Calculated properties

r2SCAN predicts that Pt migration by the interstitial mechanism in HfN (Fm-3m) has a Bader charge of Pt (in the lowest state) of -1.53 e, a magnetic moment of Pt (in the lowest state) of 0.0 μB, a relaxation volume (in the lowest state) of 28.8 Å³, a shortest Pt-N distance (in the lowest state) of 2.00 Å and a shortest Pt-Hf distance (in the lowest state) of 2.43 Å.

r2SCAN gives Pt on Cu's site at the top of the slip by 1/2[1-10] on (110) in Cu (Fm-3m) a Bader charge of Pt (on the site nearest the fault plane) of -0.69 e, a distance from Pt to its nearest atom (on the site nearest the fault plane) of 2.423 Å, a Bader charge of Pt (far from the fault) of -0.74 e, a distance from Pt to its nearest atom (far from the fault) of 2.573 Å and a relaxation volume (far from the fault) of 4.8 Å³.

r2SCAN predicts that vacancy-assisted platinum migration in Al1 Ru1 (Pm-3m, cubic) (substituting for Ru, as a complex with a vacant Ru site) has a Bader charge of Pt (in the lowest state) of -2.40 e, a magnetic moment of Pt (in the lowest state) of 0.0 μB, a relaxation volume (in the lowest state) of -0.6 Å³, a shortest Pt-Al distance (in the lowest state) of 2.62 Å and a shortest Pt-Ru distance (in the lowest state) of 2.95 Å.

r2SCAN gives interstitial Pt in TaSi2 (P6222) a Bader charge of Pt of -3.06 e, a magnetic moment of Pt of 0.0 μB, a relaxation volume of 26.8 Å³, a shortest Pt-Si distance of 2.22 Å and a shortest Pt-Ta distance of 2.74 Å.

r2SCAN predicts that Pt dopant at an Zr lattice site, cation-plane coherent TB on (111), in N1 Zr1 (Fm-3m, cubic) has a Bader charge of Pt (on the site nearest the fault plane) of -0.23 e, a distance from Pt to its nearest atom (on the site nearest the fault plane) of 2.194 Å, a Bader charge of Pt (far from the fault) of -0.15 e, a distance from Pt to its nearest atom (far from the fault) of 2.066 Å and a relaxation volume (far from the fault) of 5.2 Å³.

r2SCAN+rVV10 gives Pt/InSe monolayer with one upper-face Se monovacancy (one Pt atom, no substrate) (relaxed adsorption configuration, approached from below) a Bader charge of Pt of -0.45 e, a Hirshfeld moment of Pt of 0.00 μB, a net spin moment of 0 μB, a shortest Pt-Se distance of 2.41 Å and a shortest Pt-In distance of 2.54 Å.

r2SCAN gives an Pt atom dissolved interstitially in amorphous WN (initially placed in the largest voids and relaxed, averaged over sites) (remark: a learned potential made the glass) a Bader charge of Pt (at rest) of -0.56 e, a Bader volume of Pt (at rest) of 18.4 Å³, a magnetic moment of Pt (at rest) of 0.0 μB and a distance from Pt to its nearest atom (at rest) of 2.26 Å.

r2SCAN (VASP) gives Pt on Au's site at the intrinsic stacking fault on (111) in Au (Fm-3m) a Bader charge of Pt (on the site nearest the fault plane) of -0.1 e, a shortest Pt-Au distance (on the site nearest the fault plane) of 2.894 Å, a displacement of Pt off its site (on the site nearest the fault plane) of 0.01 Å, a Bader charge of Pt (far from the fault) of -0.1 e, a shortest Pt-Au distance (far from the fault) of 2.890 Å and a displacement of Pt off its site (far from the fault) of 0.00 Å.

r2SCAN predicts that Mo-site Pt at the energy barrier top for 1/2[1-11] shear on (110) in Mo (Im-3m, cubic) has a Bader charge of Pt (on the site nearest the fault plane) of -1.32 e, a distance from Pt to its nearest atom (on the site nearest the fault plane) of 2.704 Å, a Bader charge of Pt (far from the fault) of -1.36 e, a distance from Pt to its nearest atom (far from the fault) of 2.783 Å and a relaxation volume (far from the fault) of -0.3 Å³.

r2SCAN on r2SCAN+rVV10 geometries predicts that a surface Pt atom (bonded to 9 Pt, and to C of the adsorbate; 0.1 Å above the adsorbate-free surface's top heavy atom; one of 5 alike) beside the adsorbed product of the step Mo(CO)6 → Mo(CO)5* + CO* on bare Pt(111) surface (areal coverage of 0.94 per square nanometer) (remark: the program warned about the relaxation's electronic state; the product may have lower forms) has a Bader charge of Pt (ground state) of 0.04 e, a Bader charge of Pt (with the core hole, counting its charge) of 0.10 e and a range of the initial-state Pt 4f7/2 shifts over the like atoms (highest less lowest) of 0.09 eV.

r2SCAN on r2SCAN+rVV10 geometries predicts that a Pt atom (bonded to 4 C, and to 2 Si of the surface) of intact adsorbed Pt(MeCp)Me3 on clean C54-TiSi₂(001) (areal coverage of 0.64 per square nanometer) (remark: the thin slab distorts; the surface is metastable, as it has a lower form; partly dissociated, with a bond stretched by over 18%; at best metastable, as a reacted form is lower) has a Bader charge of Pt (ground state) of -0.28 e, a Bader charge of Pt (with the core hole, counting its charge) of -0.34 e and an adsorbate's gain of Bader electrons with the core hole (which overstates the charge transfer) of 0.96.

r2SCAN+rVV10 gives single Pt atom on suspended pristine graphene, 2% biaxial tension applied (at its final position after adsorption) a Bader charge of Pt of 0.04 e, a Hirshfeld moment of Pt of 0.00 μB, a net spin moment of 0 μB and a shortest Pt-C distance of 2.07 Å.